LiCrF4 in I41md was studied in r²SCAN+U, where its magnetisation equals 0.56 T.